Computed values

At the Slack's formula on r²SCAN's elastic constants level, La2Be2O5 in C2/c shows a lattice thermal conductivity at 300 K by Slack's formula of 8.6 W/(m K). In experiments on it, the thermal conductivity is 5 W/(m K) (laser rod material).

At the Slack's formula on r²SCAN+U's elastic constants level, Mn(IO3)2 in P21 shows a lattice thermal conductivity at 300 K by Slack's formula of 1.3 W/(m K).

According to Slack's formula on r²SCAN+rVV10's elastic constants, Ag2InGaTe2Se2 in C2 has a lattice thermal conductivity at 300 K by Slack's formula of 0.7 W/(m K).

At the Slack's formula on r²SCAN+rVV10's elastic constants level, Ag2CdSiTe3Se in P1 shows a lattice thermal conductivity at 300 K by Slack's formula of 0.7 W/(m K).